We ran r2SCAN-L on Ca1 Pt5 [P6/mmm] and found that its near-Fermi-level density of states (DOS, window half-width ≈ 0.2 eV) is 0.627 states/eV per atom.
We ran LAK on B2 CoFe ((111) plane strained biaxially by -2%) and found that its near-Fermi-level density of states (DOS, window half-width ≈ 0.2 eV) is 0.308 states/eV per atom, its average vF is 7.035 10⁵ m/s, its spin polarisation of the electronic states near the Fermi level is -20.61 % and its maximum spin magnetic moment on a single atom is 3.063 Bohr magnetons. In experiments on unstrained CoFe (CuZn type, Pm-3m), the ordered moment is 3 μB (for Fe, ordered state).
When C1 La1 Rh2 Si2 [I4/mmm] is calculated with r2SCAN+SOC, the near-Fermi-level density of states (DOS, window half-width ≈ 0.2 eV) is 0.425 states/eV per atom.
We ran HSE06 on Cu3 In4 Ti1 [P4/mmm] and found that its near-Fermi-level density of states (DOS, window half-width ≈ 0.2 eV) is 0.370 states/eV per atom.
When In1 Pt1 Rh1 Zn1 [Pmmm] is calculated with r2SCAN+D3(BJ)-ATM, the near-Fermi-level density of states (DOS, window half-width ≈ 0.2 eV) is 0.247 states/eV per atom and the average vF is 6.610 10⁵ m/s.
When Ir1 Ti1 [Cmmm] is calculated with r2SCAN+rVV10, the near-Fermi-level density of states (DOS, window half-width ≈ 0.2 eV) is 0.646 states/eV per atom and the average vF is 3.744 10⁵ m/s.
When Mn4 Nb1 Ti1 [F-43m] is calculated with mBEEF (remark: doubtful), the near-Fermi-level density of states (DOS, window half-width ≈ 0.2 eV) is 0.560 states/eV per atom, the spin polarisation of the electronic states near the Fermi level is 29.55 % and the maximum spin magnetic moment on a single atom is 1.938 Bohr magnetons.
When Hf2 Sb3 Sn1 [P-4m2] is calculated with HISS, the near-Fermi-level density of states (DOS, window half-width ≈ 0.2 eV) is 0.318 states/eV per atom.
We ran HSE06 on Zr3SnO [Pm-3m] and found that its near-Fermi-level density of states (DOS, window half-width ≈ 0.2 eV) is 0.886 states/eV per atom.
We ran r2SCAN+SOC on NiAs-type ScTe (+3% uniaxial strain parallel to [11-20]) and found that its near-Fermi-level density of states (DOS, window half-width ≈ 0.2 eV) is 0.792 states/eV per atom, its E_strained − E_unstrained is 4.612 meV per atom and its uniaxial stress (tension positive) is 1.580 GPa.
We ran r2SCAN+SOC on YPt3P [I4mm] and found that its near-Fermi-level density of states (DOS, window half-width ≈ 0.2 eV) is 0.366 states/eV per atom.
We ran MGGAC on Au1 Co1 P2 Sr2 [P-6m2] and found that its near-Fermi-level density of states (DOS, window half-width ≈ 0.2 eV) is 0.539 states/eV per atom.